Calculated properties

| formula | symmetry | case | method | remark | result |
|---|---|---|---|---|---|
| CaY$_2$AlO (calcium yttrium aluminum oxide) | P4/mmm, tetragonal | - | HSE06 hybrid DFT | - | computed bandgap 0.00 eV |
| Sn$_2$SiGe$_5$C$_2$ | Cm, monoclinic | - | GGA-PBEsol | - | mean density of states in a window of roughly ±0.4 eV centred on E$_F$ 0.156 states/eV per atom; energy relative to the composition-weighted average of SnSi$_3$C and SnGe$_3$C in their Cm forms 23.34 meV atom⁻¹ |
| intermetallic Sr$_2$Rh$_3$Sn | R-3m, rhombohedral | neutral Rh-site vacancy (V$_\text{Rh}$), 24-atom cell, from the pure elements | GGA-PBEsol | - | energy of formation 1.06 eV |
| sodium rhodium fluoride (NaRhF6) | Fm-3m | O atom occupying a F lattice site (OF), 16.7% O substitution | HSE12 | - | total spin magnetic moment of the cell 3 Bohr magnetons; highest spin magnetic moment among all atomic sites 1.146 Bohr magnetons |
| La$_2$NiZnO$_6$ (lanthanum nickel zinc oxide) | R-3, rhombohedral | (11-20) surface plane, 11.0 Å film | r2SCAN meta-GGA | - | computed bandgap 0.85 eV |
| intermetallic Sr$_2$In$_3$Bi$_2$ | C2/m, monoclinic | - | DFT-LDA | - | mean density of states in a window of roughly ±0.2 eV centred on E$_F$ 0.462 states/eV per atom |
| intermetallic Ti$_3$MnRh$_2$ | P4/mmm, tetragonal | neutral Ti antisite on the Mn site (Ti$_\text{Mn}$), 24-atom cell, from the pure elements | r2SCAN+rVV10 | - | energy of formation 1.10 eV |
| Sr$_3$MgHf$_2$Zr$_2$Sb$_8$ | C2/m, monoclinic | - | HSE06 hybrid DFT | doubtful: it includes the strain energy of another functional's geometry | energy relative to the composition-weighted average of Mg$_2$HfZrSb$_4$ and Sr$_2$HfZrSb$_4$ in their P2/m forms 22.20 meV atom⁻¹ |
| Ti$_2$C (titanium carbide) | I4$_1$/amd, tetragonal | Ti-site Ga (Ga$_\text{Ti}$), 1 in 16 | AM05 | - | mean density of states in a window of roughly ±0.4 eV centred on E$_F$ 0.561 states/eV per atom |
| intermetallic Co$_3$Ag$_2$Cu$_2$ | I4mm, tetragonal | - | EAM (force field) | - | elastic tensor component C$_{44}$ 65.44 GPa; Poisson's ratio ν$_H$ in the Hill approximation 0.357; longitudinal wave velocity of the polycrystalline aggregate 4.523 km s⁻¹; transverse acoustic velocity v$_T$ in polycrystalline form 2.133 km s⁻¹; Debye temperature from elastic wave velocities 301.3 K |
| RbHgBiBr$_6$ (rubidium mercury bismuth bromide) | P312, trigonal | (11-20) surface plane, 3.7 Å film | r2SCAN+SOC | doubtful: it includes the strain energy of another functional's geometry | surface energy σ 0.13 J m⁻² |
| anti-ThCr2Si2-type Gd$_2$BiO$_2$ (100) | - | 7.7 Å film | r2SCAN meta-GGA | doubtful | work function φ 3.10 eV |
| Sc$_5$In$_3$N$_8$ (scandium indium nitride) | Cmmm, orthorhombic | neutral interstitial F (F$_\text{i}$), 32-atom cell, from the pure elements | GGA-PBEsol | - | energy of formation 1.40 eV |
| MgVO$_3$ (magnesium vanadium oxide) | Cmcm, orthorhombic | - | r2SCAN meta-GGA | - | highest spin magnetic moment among all atomic sites 0.789 Bohr magnetons |
| CsRbCdHgSb$_2$ | P3m1, trigonal | Hg-site In (In$_\text{Hg}$), 1 in 4 | GGA-PBEsol | doubtful: this method may have relaxed the cell to another structure than the given one | ΔE$_{sub}$ 0.57 eV |
| Mg2LaZn4 | I4/mmm | - | SevenNet-l3i5 (machine-learned potential) | - | elastic tensor component C$_{11}$ 84.90 GPa; elastic tensor component C$_{12}$ 49.21 GPa; elastic tensor component C$_{13}$ 32.64 GPa; elastic tensor component C$_{33}$ 86.31 GPa; elastic tensor component C$_{44}$ -14.49 GPa |